Calculated properties

Task: estimate the GGA-PBE result for GeSi3O8 in P321, no. 150 (ordering with P321 symmetry, 12% of pairs unlike).
Answer: energy relative to the P3 ordering -4.984 meV/atom